Compound  Space group  Method  Volume [A^3/atom]
AuCu3O8  Amm2  PBE  12.2